We ran PBEsol on the (001) surface of rock-salt ZnO in Fm-3m (6.4 Å film) and found that its surface energy is 0.76 J/m^2.

When the (11-20) surface of ordered In₀.₅Ga₀.₅Sb in P3m1 (8.9 Å thick film) is calculated with PBEsol, the surface energy is 0.40 J/m^2.

When the (100) surface of ordered InP₀.₂As₀.₈ in I-4 (19.1 Å thick film) is calculated with rev-vdW-DF2 (remark: doubtful: it includes the strain energy of another functional's geometry), the surface energy is 0.79 J/m^2.

We ran PET-MAD-S 1.6 (machine-learned potential) on the (010) surface of HfNZr in Cmmm (3.8 Å thick film) and found that its surface energy is 2.21 J/m^2.